HSE06 predicts that C10H22N2O4Zn in C2/c has a calculated electronic band gap of 6.72 eV.

r2SCAN+rVV10 gives PaNiRbTe4 in P21/m a calculated electronic band gap of 0.00 eV.

HSE06 predicts that Bi2DyTl3Se6 in C2/m (remark: 4f levels left out) has a calculated electronic band gap of 1.19 eV.

r2SCAN+rVV10 predicts that RhCo2La6 in P-31m has a calculated electronic band gap of 0.00 eV.